Simulation summary

β-hafnium molybdate | r2SCAN, averaged at 300 K, over all directions | avg. mh*: 3.78 m_e
tetragonal MgHfN2 (#141) | r2SCAN, without spin-orbit coupling, averaged at 300 K, over all directions | avg. mh*: 0.64 m_e